{"formula": "thermal ALD of Ru on Ru(10-11) from Ru(acac)2(CO)2, then HCOOH", "case": "doses: 10 Pa for 2 s then 100 Pa for 10 s, with 5 s purges, acac: acetylacetonate", "xc": "a mean-field microkinetic model on optB88-vdW//rev-vdW-DF2 (worse than guessing on published processes)", "remark": "this model missed its lab check; the precursor already loosens a ligand as it lands; the model has no sink for the precursor's carbon, so any that stays limits growth; self-limited growth", "net Ru GPC at 400 °C [atoms/nm²]": 3.0}
{"formula": "fluorinated wurtzite ZnO(101̄0) with 11.9 F per nm²", "case": "etch step HBr(g) → Br (on 2 Zn) + H (on 1 O), with the surface's O-Zn formed, and F-Zn and O-Zn parted (HBr splitting its H-Br bond, starting over Zn and O), 1.34 nm² supercell", "xc": "rev-vdW-DF2//r2SCAN+rVV10", "remark": "not checked against measurements; the surface is metastable, as it has a lower form", "energy of adsorption before reaction (negative = favourable) [eV]": -0.27, "ΔE (separated reactants → product) [eV]": -1.08}
{"formula": "the gas-phase ligand exchange SiH2(CH3)(N(CH3)2) + Al(CH3)3 → SiH(CH3)2(N(CH3)2) + AlH(CH3)2", "xc": "PW6B95-D3(BJ)//ωB97X-D3(BJ)", "remark": "not checked against measurements", "ΔH_r(T = 298 K) [kJ/mol]": -2.2}
{"formula": "shorted wurtzite-Al₀.₆₇Sc₀.₃₃N (0001) capacitor with Pt(111) as the lower and Au(111) as the upper electrode", "case": "8 cation planes thick, ordered alloy with zigzag chains of the rarer cation, fcc Pt and fcc Au strained to fit the film, abrupt single-domain model, polarized toward the top interface", "xc": "r2SCAN+rVV10", "remark": "not checked against measurements", "P_⊥ (E = 0, mid-film structure, vs. layered hexagonal) [μC/cm²]": 103.4, "mid-film electric displacement [μC/cm²]": 102.5, "relative change in out-of-plane lattice spacing from bulk to film center at the same in-plane lattice [%]": -0.4, "average out-of-plane polar off-centering of cations relative to anions in the bulk [Å]": 0.50}
{"formula": "4H-silicon carbide", "sg": "P6₃mc, No. 186", "case": "(Mg_{Si} + Mg_{Si}) complex, most stable geometry for each charge state", "xc": "HSE06", "remark": "the spin is unsure; not checked against measurements", "lowest eigenvalue of the elastic dipole tensor in charge state -1, with the Fermi level at the VBM (positive for lattice expansion) [eV]": 18.0, "middle eigenvalue of the elastic dipole tensor, charge state -1, E_F at the valence band maximum (positive for lattice expansion) [eV]": 21.7, "most positive principal value of the elastic dipole tensor for charge state -1, Fermi level pinned at the VBM (positive for an expansive defect) [eV]": 26.8}
{"formula": "(001) face of monoclinic HfO₂, reconstructed while bare and then modified by replacing O with 2 F at 5.7 per nm²", "case": "recoil ejection of HfF4 from the surface, one trajectory at a recoil energy of 11.91 eV, collective outward-normal kick to HfF₄ including bridging ligands, 3 Hf-O and 3 F-Hf surface bonds, Hf 1.69 Å below the highest atom, 1.06 nm² cell, 0 K", "xc": "r2SCAN molecular dynamics", "remark": "may be off, as the trajectory didn't conserve energy well", "instantaneous restoring force experienced by the HfF₄ moiety at time 209.25 fs [eV/Å]": 0.60}
{"formula": "a regular Si-N bond near the interface of nitrided SiO2 on the polar faces of 4H-SiC", "case": "0.3 Å into the amorphous SiO2 from interface 1, the Si face, (0001), of 4H-SiC against nitrided SiO2, total charge 0, reaction: Si-N + HF → Si-F + H-N", "xc": "RPBE", "remark": "one path at one site in one model; an end point may not be fully relaxed; more than one step, with one saddle converged; not checked against measurements", "saddle-point energy relative to the neutral site and HF at infinite separation [eV]": 2.31}
{"formula": "amorphous indium gallium zinc oxide with an atomic ratio of In:Ga:Zn = 1:4:1", "case": "Zn atom (bonded to 4 O; 4.00 Å from the defect) at interstitial H (charge -1; as H on metal; nearest metals Ga at 1.6 Å, Ga at 2.1 Å, In at 3.1 Å, Ga at 3.3 Å and Ga at 3.4 Å)", "xc": "HSE06 on r2SCAN geometries", "remark": "such values missed their lab check; a learned potential made the glass; usually not the lowest form at this charge; includes a lasting rearrangement of the glass", "⁶⁷Zn quadrupolar coupling constant C_Q [MHz]": 29.3}